* ordered Sb<sub>2</sub>Se<sub>2.625</sub>S<sub>0.375</sub> (001) surface (P-1): the study of adsorption in HSE06 (starting from r²SCAN+rVV10's structures) (remark: on one of two sides that nearly tie; at this coverage) adsorption energy of H by HSE06 0.99 eV
* Na3Mg2Nb9Ru2 (P4/mmm): r²SCAN volume 20.4 Å³ per atom
* Cs4Fe5Ge7O24 (P-1): r²SCAN+U energy of formation -1.85 eV per atom
* RaSr<sub>2</sub>Ge<sub>2</sub>Si<sub>2</sub>Se (I4cm): r²SCAN+rVV10 density 4.89 g/cm³, energy above competing phases 51 meV/atom, cohesive energy 4.18 eV/atom